DFT results

Calculations on an Ag(001)/Pb-terminated PbTiO<sub>3</sub>(100) stack with r2SCAN+rVV10 yield a spacing of 2.70 Å. Calculations on Fd-3m C(100) on Pbca HfO2(010), fit 2 with r2SCAN+rVV10 with HSE06 band edges yield a valence offset (film less substrate) of 3.61 eV and a conduction offset (film less substrate) of 2.90 eV. In the lab, C on HfO2 shows a Schottky barrier for electrons of 2.05 eV (graphene contact). In the lab, the interface of C with HfO2 shows a valence band offset of 2.6 eV (C's edge is the higher, 120 C ALD film on H-terminated diamond).